Simulation summary

Task: estimate the PBEsol result for cadmium mercury zinc sulfide (CdHg4Zn3S8) [R3m].
Answer: elastic constant C33 118.0 GPa, elastic constant C44 18.08 GPa, Poisson's ratio (Hill average) 0.359, longitudinal speed of sound in a polycrystal 3.847 km/s, transverse speed of sound in a polycrystal 1.806 km/s and elastic Debye temperature 213.3 K

Task: estimate the PBEsol result for sodium cadmium gallium selenide (NaCd2GaSe4) [I-42m].
Answer: elastic constant C33 41.80 GPa, elastic constant C44 18.89 GPa, highest zone-centre vibration of the computed cell 245.3 cm⁻¹, Poisson's ratio (Hill average) 0.367, longitudinal speed of sound in a polycrystal 3.485 km/s and transverse speed of sound in a polycrystal 1.596 km/s

Q: What does HSE12s give for TaRhPt intermetallic [P6_3/mmc]?
A: The elastic constant C33 is 453.1 GPa, the elastic constant C44 is 55.80 GPa, the Poisson's ratio (Hill average) is 0.365, the longitudinal speed of sound in a polycrystal is 4.773 km/s, the transverse speed of sound in a polycrystal is 2.199 km/s and the elastic Debye temperature is 297.0 K.

Task: estimate the PBEsol result for cesium lead thallium chloride (CsPbTlCl6) [P312].
Answer: elastic constant C33 10.59 GPa, elastic constant C44 5.22 GPa, Poisson's ratio (Hill average) 0.364, longitudinal speed of sound in a polycrystal 2.101 km/s, transverse speed of sound in a polycrystal 0.970 km/s and elastic Debye temperature 97.65 K

Q: What does PBEsol give for LaAuZn2Ga intermetallic [I4mm]?
A: The elastic constant C33 is 118.5 GPa, the elastic constant C44 is 40.22 GPa, the Drude plasma energy (mean over directions) is 5.057 eV, the Drude plasma energy (in the basal plane) is 5.089 eV, the Drude plasma energy (along c) is 4.994 eV and the resistivity times mean free path, ρλ (mean over directions) is 12.54 10⁻¹⁶ Ω m².

Task: estimate the PBEsol result for AlRu2B2 [P4/mbm].
Answer: elastic constant C33 535.2 GPa, elastic constant C44 127.0 GPa and Poisson's ratio (Hill average) 0.395

Task: estimate the PBEsol result for TaIrCo intermetallic [P6_3/mmc].
Answer: elastic constant C33 569.2 GPa, elastic constant C44 109.3 GPa, Poisson's ratio (Hill average) 0.307, longitudinal speed of sound in a polycrystal 5.242 km/s, transverse speed of sound in a polycrystal 2.764 km/s and elastic Debye temperature 385.1 K

Q: What does HSE06 give for ZrIr2Zn [P4/mmm]?
A: The elastic constant C33 is 302.1 GPa, the elastic constant C44 is 105.7 GPa, the Poisson's ratio (Hill average) is 0.324, the longitudinal speed of sound in a polycrystal is 4.825 km/s, the transverse speed of sound in a polycrystal is 2.462 km/s and the elastic Debye temperature is 329.9 K.

Q: What does PBEsol give for HfSc3In4 [I4/mmm]?
A: The elastic constant C33 is 113.9 GPa, the elastic constant C44 is 66.28 GPa, the Poisson's ratio (Hill average) is 0.283, the longitudinal speed of sound in a polycrystal is 4.295 km/s, the transverse speed of sound in a polycrystal is 2.364 km/s and the elastic Debye temperature is 282.9 K.

Q: What does PBEsol give for InGa6P5As2 [R3m]?
A: The elastic constant C33 is 160.0 GPa, the elastic constant C44 is 39.46 GPa, the Poisson's ratio (Hill average) is 0.252, the Vickers hardness (empirical estimate) is 6.864 GPa, the longitudinal speed of sound in a polycrystal is 5.448 km/s and the transverse speed of sound in a polycrystal is 3.138 km/s.

Q: What does r2SCAN give for RhMg intermetallic [R-3m]?
A: The elastic constant C33 is 236.0 GPa, the elastic constant C44 is 62.43 GPa, the highest zone-centre vibration of the computed cell is 309.7 cm⁻¹, the Poisson's ratio (Hill average) is 0.279, the longitudinal speed of sound in a polycrystal is 5.533 km/s and the transverse speed of sound in a polycrystal is 3.062 km/s.

Task: estimate the PBEsol result for hafnium molybdenum boride (HfMoB4) [P6/mmm].
Answer: elastic constant C33 485.7 GPa, elastic constant C44 222.5 GPa, Poisson's ratio (Hill average) 0.203, longitudinal speed of sound in a polycrystal 7.770 km/s, transverse speed of sound in a polycrystal 4.742 km/s and elastic Debye temperature 745.5 K

Task: estimate the rVV10 result for TiMo3S5Te3 [P3m1].
Answer: elastic constant C33 58.39 GPa, elastic constant C44 11.70 GPa and Poisson's ratio (Hill average) 0.280

Task: estimate the r2SCAN result for barium silver sulfide (BaAg2S2) [I4/mmm].
Answer: elastic constant C33 95.22 GPa, elastic constant C44 16.75 GPa, Poisson's ratio (Hill average) 0.324, longitudinal speed of sound in a polycrystal 3.850 km/s, transverse speed of sound in a polycrystal 1.966 km/s and elastic Debye temperature 231.5 K

Q: What does PBEsol give for potassium cadmium oxide (K2CdO2) [I4/mmm]?
A: The elastic constant C33 is 99.11 GPa, the elastic constant C44 is 10.08 GPa, the Poisson's ratio (Hill average) is 0.297, the longitudinal speed of sound in a polycrystal is 3.855 km/s, the transverse speed of sound in a polycrystal is 2.072 km/s and the elastic Debye temperature is 249.4 K.

Q: What does PBEsol give for MgAg2GeS4 [P-42m]?
A: The elastic constant C33 is 81.67 GPa, the elastic constant C44 is 25.84 GPa, the Poisson's ratio (Hill average) is 0.376, the longitudinal speed of sound in a polycrystal is 4.606 km/s, the transverse speed of sound in a polycrystal is 2.054 km/s and the elastic Debye temperature is 247.3 K.

Q: What does PBEsol give for Ti3Cr2 intermetallic [R-3m]?
A: The elastic constant C33 is 261.9 GPa, the elastic constant C44 is 67.77 GPa, the Poisson's ratio (Hill average) is 0.321, the longitudinal speed of sound in a polycrystal is 6.507 km/s, the transverse speed of sound in a polycrystal is 3.338 km/s and the elastic Debye temperature is 460.5 K.

Q: What does PBEsol give for HfTiIr2Au2Ga2 [P-4m2]?
A: The elastic constant C33 is 236.9 GPa, the elastic constant C44 is 41.03 GPa, the Poisson's ratio (Hill average) is 0.409, the longitudinal speed of sound in a polycrystal is 3.909 km/s, the transverse speed of sound in a polycrystal is 1.534 km/s and the elastic Debye temperature is 206.8 K.

Task: estimate the HSE06 result for Y2AsO2 [I4/mmm].
Answer: elastic constant C33 143.2 GPa, elastic constant C44 11.35 GPa, Poisson's ratio (Hill average) 0.348, longitudinal speed of sound in a polycrystal 4.778 km/s, transverse speed of sound in a polycrystal 2.309 km/s and elastic Debye temperature 293.8 K

Task: estimate the PBEsol result for zirconium titanium tin silicide (Zr3Ti3Sn2Si) [P-62m].
Answer: elastic constant C33 162.3 GPa, elastic constant C44 91.84 GPa, Poisson's ratio (Hill average) 0.265, longitudinal speed of sound in a polycrystal 5.777 km/s, transverse speed of sound in a polycrystal 3.267 km/s and elastic Debye temperature 403.5 K

Task: estimate the PBEsol result for TaCu5 intermetallic [P-62m].
Answer: elastic constant C33 300.5 GPa, elastic constant C44 41.00 GPa, Drude plasma energy (mean over directions) 4.313 eV, Drude plasma energy (in the basal plane) 4.588 eV, Drude plasma energy (along c) 3.702 eV and resistivity times mean free path, ρλ (mean over directions) 13.20 10⁻¹⁶ Ω m²

Q: What does HSE06 give for BaPt2Zn2 intermetallic [I4/mmm]?
A: The elastic constant C33 is 118.4 GPa, the elastic constant C44 is 36.62 GPa, the Poisson's ratio (Hill average) is 0.353, the longitudinal speed of sound in a polycrystal is 3.411 km/s, the transverse speed of sound in a polycrystal is 1.625 km/s and the elastic Debye temperature is 196.6 K.

Q: What does rVV10 give for ordered NbTe0.5Se1.5 [P3m1]?
A: The elastic constant C33 is 50.98 GPa, the elastic constant C44 is 12.83 GPa and the Poisson's ratio (Hill average) is 0.265.

Task: estimate the PBEsol result for TiSi4C5 [I-4].
Answer: elastic constant C33 321.2 GPa, elastic constant C44 150.4 GPa, Poisson's ratio (Hill average) 0.263, longitudinal speed of sound in a polycrystal 10.39 km/s, transverse speed of sound in a polycrystal 5.894 km/s and elastic Debye temperature 881.3 K